First-principles data

amorphous As2Se3, reaction Se-Se + HF → Se-F + H-Se of one molecule with one Se-Se bond, at one 2.35 Å bond picked for a low transition state, with the attacked Se bonded to 1 Se and 1 As, and the leaving Se to 1 Se and 1 As at an angle of 92° to the bond, at the transition state
functional: r2SCAN+rVV10
remark: a learned potential made the glass; other bonds change too; the highest of 2 saddles; the attacked bond doesn't fully break; a higher saddle may lie on the way
wavenumber of the imaginary mode with the remaining glass immobilised: 26 cm^-1
r(Se_attacked···Se_leaving): 2.43 Å
distance of the molecule's fluorine atom from the attacked selenium atom: 2.44 Å
distance between the attacking molecule's fluorine and the transferring hydrogen: 5.06 Å
separation between the departing selenium and the hydrogen being transferred: 1.48 Å